First-principles data

alpha-Ge, (N(Ge)–Al(Ge)) defect complex, at the measured lattice, charge -1, spin 1/2, about Cs symmetry, nucleus: Ge with 4 Ge at 2.45 Å, 6.2 Å from the atom with the most spin, mean of 2 alike by r2SCAN on HSE06 geometries (remark: this charge is never the stable one; the isotropic part lacks core polarization) -> ⁷³Ge Fermi contact hyperfine interaction -10.2 MHz, ⁷³Ge axial hyperfine parameter b (defined by A∥ = a + 2b) -1.12 MHz
alpha-quartz GeO2, (N(O)–Hf(Ge)) defect complex, charge +1, spin 1, about C1 symmetry, nucleus: Ge with 3 O at 1.73 Å and 1 N at 1.90 Å, 1.9 Å from the atom with the most spin by r2SCAN on HSE06 geometries (remark: the isotropic part lacks core polarization) -> ⁷³Ge Fermi contact hyperfine interaction 17.5 MHz, ⁷³Ge axial hyperfine parameter b (defined by A∥ = a + 2b) 0.69 MHz